{"formula": "interface of β-Ga1.25Al0.75O3 with β-Ga2O3 (substrate: β-Al0.5Ga1.5O3(010))", "xc": "a dielectric-dependent hybrid + spin-orbit coupling", "remark": "this method failed a lab check: barrier for holes", "E_v(β-Ga1.25Al0.75O3) - E_v(β-Ga2O3) [eV]": 0.033}
{"formula": "cubic CoAl2O4(110)/tetragonal InGaSb2(100) [zincblende (110)] stack", "xc": "r2SCAN+rVV10", "work of separation W_sep [J m-2]": 0.64, "smallest cross-interface atomic separation [Å]": 2.11, "interfacial dipole [eV]": -0.44}